crystal  symmetry  system  observed  method  remark  formation energy [eV/atom]
Pb5SnSe6  C2/m  -  -  PET-OMat-S (machine-learned potential)  -  -0.5
Zn₄TeSSe₂  P3m1  3 + 3 superlattice  -  LDA  -  -0.6
iron boride FeB  Cmcm  -  FeB (Pnma): formation enthalpy -71.1 kJ/mol (298 K)  r2SCAN  doubtful: it includes the strain energy of another functional's geometry  -0.3
sodium silver gold oxide NaAgAu₂O₂  Cmme  2 + 2 superlattice  -  PBEsol  doubtful  -0.4
magnesium cadmium mercury telluride MgCdHg₂Te₄  Pm  1 + 1 superlattice  -  PBEsol  -  -0.3
CuAu-type AgInS₂  -  -  -  r2SCAN+D4  doubtful: it includes the strain energy of another functional's geometry  -0.6
GaBPSb  P3m1  -  -  LDA  -  0.0
Mg₃Zn₃SSe₅  Cm  1 + 1 superlattice  -  PBEsol  -  -0.9
titanium zirconium nitride TiZrN₂  C2/m  -  -  PBE  -  -1.7
Mg₂CdAsP  P4̄m2  2 + 2 superlattice  -  MACE-MPA-0 (machine-learned potential)  -  -0.4
B2AsSb  R3m  -  -  PBEsol  -  0.2
Hg₂Zn₂Se₂TeS  P3m1  1 + 1 superlattice  -  rev-vdW-DF2  doubtful: it includes the strain energy of another functional's geometry  -0.4
magnesium mercury oxide MgHgO₂  P3m1  -  -  PBE  doubtful: it includes the strain energy of another functional's geometry  -1.4
cesium rubidium oxide CsRbO₂  Pmmn  3 + 3 superlattice  -  PBEsol  -  -1.1
intermetallic HfIn  Pnma  -  -  LAK  doubtful: it includes the strain energy of another functional's geometry  0.1
intermetallic PdAu  P6̄m2  -  -  AM05  doubtful: it includes the strain energy of another functional's geometry  0.0